First-principles data

Cl₅RhSn (#4) was studied in HSE06, where its calculated bandgap equals 3.2 eV.
Within r2SCAN+rVV10, the (001) face of Al₂CdSb₄Si (#121) (remark: may be polar) is found to have a γ_surf of 0.8 J m-2.
The (0001) face of Na₂S₆Sc₅ (#166) was studied in r2SCAN+rVV10, where its work function φ equals 3.3 eV.
Mn4Se3Br2 (P-3m1) was studied in r2SCAN+rVV10, where its volume equals 24 A^3/atom.
Within r2SCAN, Al₇C₃N₃ (#186) is found to have a magnetic moment of 0.0 μB/atom.
Within r2SCAN+rVV10, Ba₄Cs₅Nb₄O₁₆ (#65) is found to have a theoretical density of 5.39 g/cm3, a ΔE vs. competing phases of 54 meV/atom, a cohesive energy per atom of 5.73 eV/atom and a Fermi-level density of states of 0.09 per eV per atom.
In₂O₇Si₂ (#12) was studied in HSE06, where its calculated Eg^dir equals 4.82 eV, its calculated energy gap including spin-orbit interaction equals 4.75 eV, its theoretical density equals 5.01 g/cm3 and its ΔE vs. competing phases equals -12 meV/atom. Measurements on it find a density of 5112 kg/m³.
Pb2Bi2Te5 (P-3m1) was studied in r2SCAN+rVV10, where its magnetic moment equals 0.0 μB/atom.
Within r2SCAN+U, MnO₇V₂ (#15) is found to have a formation enthalpy of -2.1 eV/atom.
Within r2SCAN, the (10-10) surface of Zr2PbN (P63/mmc) is found to have a γ_surf of 1.2 J m-2.
Na4Sn2Si3O12 (R-3c) was studied in r2SCAN, where its compression modulus equals 120 GPa.
Within r2SCAN, ClF₆LaTi (#11) is found to have a theoretical density of 3.83 g/cm3, a ΔE vs. competing phases of -20 meV/atom and a cohesive energy per atom of 5.50 eV/atom.